DFT results

Formula, System, Method, Remark, "Electron-impact ionization rate coefficient (Maxwellian electrons, kT = 2 eV) [m³/s]", "Electron-impact ionization rate coefficient (Maxwellian electrons, kT = 3 eV) [m³/s]", "Electron-impact ionization rate coefficient (Maxwellian electrons, kT = 5 eV) [m³/s]", "Electron-impact ionization rate coefficient (Maxwellian electrons, kT = 10 eV) [m³/s]"
gaseous WO(OMe)2, name: dimethoxooxotungsten, binary-encounter-Bethe (BEB) theory on Hartree-Fock orbitals with an ωB97M-V threshold, not checked against measurements; Hartree-Fock's electronic state may differ from DFT's, 6.6e-16, 3.7e-15, 1.9e-14, 9.4e-14